Calculated properties

According to PBEsol ΔSCF on r2SCAN+rVV10 geometries, an I atom (bonded to Hf; accepting an H bond from O; one of 4 alike) of intact adsorbed HfI4 on (111)-oriented TiN with O on every N site of the next growth layer and H attached to one of every three such O atoms (coverage 1.08 × 10¹⁴ cm⁻²) (remark: its lab check passed, but had no case like this; an idealized termination) has a core-level I 3d5/2 binding energy (from the Fermi level, calibrated to one measured line) of 619.41 eV.
According to r2SCAN ΔSCF on r2SCAN+rVV10 geometries, an I atom (bonded to 3 Mo of the surface; one of 2 alike) of reacted SiH2I2 (split into Si (on Mo), 2 × H (on Mo) and 2 × I (on Mo)) on bare Mo(110) slab (coverage 0.89 × 10¹⁴ cm⁻²) (remark: its lab check passed, but had no case like this; other products may be lower) has a core-level I 3d5/2 binding energy (from the Fermi level, calibrated to one measured line) of 620.19 eV.
At the PBEsol ΔSCF on r2SCAN+rVV10 geometries level, an I atom (bonded to Hf; one of 4 alike) of intact adsorbed HfI4 on Si(100)-2×1 surface saturated with H–Si–Si–OH dimers, all oriented the same way within a row (coverage 0.85 × 10¹⁴ cm⁻²) (remark: its lab check passed, but had no case like this) shows a core-level I 3d5/2 binding energy (from the vacuum level of the adsorbate-free surface, calibrated to one measured line) of 624.12 eV.
According to HSE06 ΔSCF on r2SCAN+rVV10 geometries, an I atom (in HfI3; bonded to Hf, and to Hf of the surface; accepting 2 H bonds from O; one of 2 alike) of the adsorbed product of the step O-H* + HfI4 → O-HfI3* + HI on monoclinic HfO₂(1̄11) hydroxylated to 2.3 bridged and 2.3 terminal OH groups/nm² (coverage 0.76 × 10¹⁴ cm⁻²) (remark: its lab check passed, but had no case like this; the product may have lower forms) has a core-level I 3d5/2 binding energy (from the vacuum level of the adsorbate-free surface, calibrated to one measured line) of 624.11 eV.
At the PBEsol ΔSCF on r2SCAN+rVV10 geometries level, an I atom (bonded to Si, and to Ru of the surface) of intact adsorbed SiH2I2 on Ru(0001) surface with a 1/4 ML p(2×2) oxygen adlayer in hcp hollow sites (coverage 0.99 × 10¹⁴ cm⁻²) (remark: its lab check passed, but had no case like this; at best metastable, as a reacted form is lower) shows a core-level I 3d5/2 binding energy (from the Fermi level, calibrated to one measured line) of 619.43 eV.
At the RPBE ΔSCF on r2SCAN+rVV10 geometries level, an I atom (in I3Ti; bonded to Ti, and to 2 Ru of the surface; one of 2 alike) of reacted TiI4 (split into I3Ti (on Al and Ru) and I (on Al and Ru)) on bare RuAl(110) (coverage 1.00 per nm²) (remark: its lab check passed, but had no case like this; other products may be lower) shows a core-level I 3d5/2 binding energy (from the Fermi level, calibrated to one measured line) of 619.82 eV.
At the r2SCAN ΔSCF on r2SCAN+rVV10 geometries level, an I atom (in I3Ti; bonded to Ti, and to Ni of the surface) of reacted TiI4 (split into I3Ti (on Ni) and I (on Al and Ni)) on bare NiAl(110) (coverage 1.08 per nm²) (remark: its lab check passed, but had no case like this; other products may be lower) shows a core-level I 3d5/2 binding energy (from the Fermi level, calibrated to one measured line) of 619.76 eV.
At the r2SCAN ΔSCF on r2SCAN+rVV10 geometries level, an I atom (bonded to C) of gaseous iodoethane (EtI) (isolated-molecule calculation) shows a core-level I 3d5/2 binding energy (from the vacuum level, calibrated to one measured line) of 626.33 eV, a core-level I 3d5/2 binding-energy shift (relative to I bonded to H in gaseous HI) of -1.23 eV, an initial-state part of the I 3d5/2 shift (relative to I bonded to H in gaseous HI) of -0.63 eV and a final-state (screening) part of the I 3d5/2 shift (relative to I bonded to H in gaseous HI) of -0.60 eV.
According to r2SCAN ΔSCF on r2SCAN+rVV10 geometries, an I atom (bonded to Hf; one of 4 alike) of intact adsorbed HfI4 on amorphous SiO₂ with a surface Si-CH₃ density of 4.1 nm⁻² (coverage 0.69 × 10¹⁴ cm⁻²) (remark: its lab check passed, but had no case like this; one small patch, and a learned potential made the glass; at best metastable, as a reacted form is lower) has a core-level I 3d5/2 binding energy (from the vacuum level of the adsorbate-free surface, calibrated to one measured line) of 623.79 eV.
At the PBEsol ΔSCF on r2SCAN+rVV10 geometries level, an I atom (bonded to H, and to Ir of the surface; donating an H bond to O) of intact adsorbed HI on Ir(111)-(2×2)-O (θ = 1/4, fcc sites) (coverage 0.98 × 10¹⁴ cm⁻²) (remark: its lab check passed, but had no case like this; at best metastable, as a reacted form is lower) shows a core-level I 3d5/2 binding energy (from the Fermi level, calibrated to one measured line) of 620.59 eV.
At the RPBE ΔSCF on r2SCAN+rVV10 geometries level, an I atom (bonded to Ti; one of 4 alike) of gaseous titanium tetraiodide (TiI4) (isolated-molecule calculation) shows a core-level I 3d5/2 binding energy (from the vacuum level, calibrated to one measured line) of 626.07 eV and a core-level I 3d5/2 binding-energy shift (relative to I bonded to H in gaseous HI) of -1.49 eV.
At the PBEsol ΔSCF on r2SCAN+rVV10 geometries level, an I atom (bonded to Ti; accepting an H bond from O; one of 3 alike) of intact adsorbed TiI4 on am-Al₂O₃ with a surface OH concentration of 7.2 per nm² (coverage 0.90 × 10¹⁴ cm⁻²) (remark: its lab check passed, but had no case like this; one small patch, and a learned potential made the glass; the surface is metastable, as it has a lower form; partly dissociated, with a bond stretched by over 18%; a bond of the surface opens) shows a core-level I 3d5/2 binding energy (from the vacuum level of the adsorbate-free surface, calibrated to one measured line) of 623.93 eV.
At the PBEsol ΔSCF on r2SCAN+rVV10 geometries level, an I atom (bonded to Hf; one of 4 alike) of intact adsorbed HfI4 on (0001) face of SiC (4H polytype) bearing one OH per uppermost Si atom (coverage 1.02 × 10¹⁴ cm⁻²) (remark: its lab check passed, but had no case like this; an idealized termination) shows a core-level I 3d5/2 binding energy (from the vacuum level of the adsorbate-free surface, calibrated to one measured line) of 623.30 eV.
At the r2SCAN ΔSCF on r2SCAN+rVV10 geometries level, an I atom (bonded to Al; one of 3 alike) of gaseous aluminium triiodide (AlI3) (isolated-molecule calculation) (remark: its lab check passed, but lacked some of these elements) shows a core-level I 3d5/2 binding energy (from the vacuum level, calibrated to one measured line) of 626.55 eV, a core-level I 3d5/2 binding-energy shift (relative to I bonded to H in gaseous HI) of -1.01 eV, an initial-state part of the I 3d5/2 shift (relative to I bonded to H in gaseous HI) of -0.04 eV and a final-state (screening) part of the I 3d5/2 shift (relative to I bonded to H in gaseous HI) of -0.97 eV.
According to PBEsol ΔSCF on r2SCAN+rVV10 geometries, an I atom (in HfI3; bonded to Hf; accepting an H bond from N; one of 3 alike) of the adsorbed product of the step N-H* + HfI4 → N-HfI3* + HI on β-Si3N4(0001) with 6.0 NH2 and 6.0 NH per nm² (coverage 0.67 per nm²) (remark: its lab check passed, but had no case like this; the product may have lower forms) has a core-level I 3d5/2 binding energy (from the vacuum level of the adsorbate-free surface, calibrated to one measured line) of 622.50 eV.